r²SCAN+rVV10 run on C12H15NO5 in P2_1, No. 4 finished: electric field gradient V_zz at N = -5.76 ×10²¹ V/m², (V_xx − V_yy)/V_zz at the N site = 0.14, abs(C_Q) for N = 2.85 MHz, highest NQR transition frequency for N = 2.24 MHz
r2SCAN meta-GGA run on YZn2Ga in Amm2 finished: interband imaginary permittivity ε″ at 3 eV = 18, interband imaginary permittivity ε″ at 5 eV = 7.3
r²SCAN+rVV10 shifted to the HSE06 gap run on Cs2SrPa2S7 in I4/mmm, No. 139 finished: refractive index perpendicular to the c axis at 589 nm = 2.65, n (E ∥ c, λ = 589 nm) = 2.67
r²SCAN+rVV10 run on KBa3US6 in R-3c, No. 167 finished: average Bader volume of K = 20.6 Å³, average Bader volume of Ba = 27.4 Å³, average Bader volume of U = 17.9 Å³, average Bader volume of S = 32.8 Å³